Simulation summary

amorphous SiO2 (4.1 OH per nm²) that has undergone O-H* + MoOF4 → O-MoOF3* + HF, reaction MoOF3* + H2 → MoHOF2* + HF, slab cell with a surface area of 1.45 nm² by r²SCAN+rVV10 (remark: one patch of a glass that a learned potential made; the slab has a lower form) -> d_TS(H–F) of the bond formed in the reaction 1.21 Å, d_TS(Mo–H) of the bond formed in the reaction 1.88 Å, transition-state distance of the cleaved H-H bond 0.94 Å, d_TS(Mo–F) of the bond cleaved in the reaction 2.15 Å, lower limit of the transition-state imaginary frequency 688 1/cm, ZPE(TS) − ZPE(separated reactants) 0.12 eV